{"compound": "fluorine-modified amorphous HfO2 in which 1.7 out of 6.7 OH per nm² have been substituted by F", "system": "reaction OH(surface) + HF(g) → F(surface) + H2O(g), cell area 1.20 nm²", "method": "(RPA+rSE)@PBEsol//r2SCAN+rVV10", "remark": "not checked against measurements; one patch of a glass that a learned potential made; rSE may overbind here", "mean energy of reaction for building up this coverage from zero [eV]": -0.65}
{"compound": "initially unpassivated aluminum (110) surface with iodine adsorbed to an areal density of 4.4 atoms/nm²", "system": "reaction 1/2 I2(g) → I(surface), cell area 0.90 nm²", "method": "RPBE//r2SCAN+rVV10", "remark": "r2SCAN+rVV10 missed its lab check", "mean energy of reaction for building up this coverage from zero [eV]": -1.27, "mean energy of reaction for raising the coverage from 2.2 per nm² to this value [eV]": -1.24}
{"compound": "originally adsorbate-free Si(111) in the (2×2) adatom/rest-atom reconstruction, with 3.9 H nm⁻² added by adsorption", "system": "reaction 1/2 H2(g) → H(surface), cell area 1.53 nm²", "method": "RPBE//r2SCAN+rVV10", "remark": "r2SCAN+rVV10 missed its lab check on metals", "mean energy of reaction for building up this coverage from zero [eV]": -0.73, "mean energy of reaction for raising the coverage from 2.6 per nm² to this value [eV]": -0.47}
{"compound": "initially unpassivated copper (100) surface with iodine adsorbed to an areal density of 7.9 atoms/nm²", "system": "reaction HI(g) → I(surface) + 1/2 H2(g), cell area 1.01 nm²", "method": "RPBE//r2SCAN+rVV10", "remark": "r2SCAN+rVV10 missed its lab check; a rebuilt layer, which a real surface needn't reach", "mean energy of reaction for building up this coverage from zero [eV]": -0.81}
{"compound": "rearranged form of bare β-Si3N4(0001), after replacing 2.7 N per nm² by 3 F each", "system": "reaction N(surface) + 3/2 F2(g) → 3 F(surface) + 1/2 N2(g), 1.50 nm² cell", "method": "RPBE//r2SCAN+rVV10", "remark": "not checked against measurements; a rebuilt layer, which a real surface needn't reach; its edge-sharing tetrahedra may be unusually reactive; this coverage is unstable against its neighbours, or a lower structure was missed", "mean energy of reaction for building up this coverage from zero [eV]": -13.71}